DFT results

Pd2Bi2TeSe (space group P21) was studied in DFT-LDA (remark: doubtful: it includes the strain energy of another functional's geometry), where its energy of mixing from PdBiSe and PdBiTe in the P213 structure equals 11.25 meV/atom.